First-principles data

crystal, space group, case, method, result
ZnS2O6F2, I-4, -, DFT-r2SCAN, formation enthalpy -1.6 eV atom⁻¹
"Si: silicon with 2 O and 1 Si added, structure 83f8b1", -, -, our DFT code (PBEsol), net change in energy since the start -0.35 eV
Cs2Na3InO4, Ibam, -, DFT-r2SCAN, average volume per atom 20 Å³/atom
Th2NiC2, I4/mmm, (110)-oriented surface, RPBE, energy of nitrogen adsorption with the revised Perdew–Burke–Ernzerhof (RPBE) functional -0.64 eV
"MoSe2: monolayer MoSe2 with 1 F, 2 Mo, 1 O and 2 H added, structure 9ac0fe", -, -, our DFT code (PBEsol), net change in energy since the start -0.08 eV
MgAl3C3, P63/mmc, -, DFT-r2SCAN, highest magnetic moment on any atom 0.17 μB; net magnetization 0.09 T; Fermi-level spin polarization magnitude 25 %; E(lowest non-FM order) − E(FM) 6 meV per magnetic atom
TaS2Cl2, P-1, -, DFT-r2SCAN, ion-clamped dielectric constant (r²SCAN) 4.84
LaTeCl, Pnma, -, r2SCAN+rVV10, D_calc 5.92 g cm⁻³; formation energy with respect to competing phases -28 meV atom⁻¹; crystal binding energy relative to isolated atoms 5.05 eV atom⁻¹
RhPtGe, Pnma, -, DFT-r2SCAN, formation enthalpy -0.5 eV atom⁻¹
Ni4CdAs2, P42/mnm, -, DFT-r2SCAN, computed electronic band gap 0.0 eV
ZnPoO3, R3c, -, DFT-HSE06, computed E_g^dir 4.46 eV
Pd6Si2P, P-62m, -, DFT-r2SCAN, magnetic moment 0.0 Bohr magnetons per atom
SrSi2O5, Pmn21, (010)-oriented surface, r2SCAN+rVV10, VBM depth below vacuum 5.4 eV
CsCuThTe3, Cmcm, -, r2SCAN+rVV10, D_calc 6.25 g cm⁻³; formation energy with respect to competing phases -42 meV atom⁻¹; crystal binding energy relative to isolated atoms 4.32 eV atom⁻¹
"GaN: GaN with 1 Si added and 2 Ga removed, in charge state −2, structure 202a41", -, -, our DFT code (PBEsol), net change in energy since the start -0.55 eV
"CuI, doped with 10^15.1 cm⁻³ Zn, grown at 300 °C with anion share 1", -, -, VASP (PBEsol with hybrid band edges), log10 hole carrier concentration (cm-3) 19.34; acceptor ionization energy 0.150 eV